| compound | space group | system | method | remark | result |
|---|---|---|---|---|---|
| MoAs2 | C2/m | (100) surface, 15.8 Å film | LDA | doubtful: it includes the strain energy of another functional's geometry | surface energy 1.51 J/m2 |
| rock-salt cesium chloride (001) surface | - | 3.4 Å thick layer | GGA-PBEsol | - | surface energy 0.11 J/m2 |
| ordered Mg₀.₅Zn₀.₅ | Pmma, orthorhombic | - | r²SCAN | doubtful: the cell and its end members may not have kept one structure | energy of mixing from Mg and Zn in the P63/mmc structure -76.87 meV/atom |
| manganese diboride | P6/mmm, hexagonal | zirconium substitutional on manganese (ZrMn), substitution level 1/8 | GGA-PBEsol | - | density of states within about 0.4 eV of the Fermi level 0.345 states/eV per atom; spin polarisation near the Fermi level -3.83 %; net spin moment of the cell 2.679 μB; largest spin moment on one atom 2.170 μB |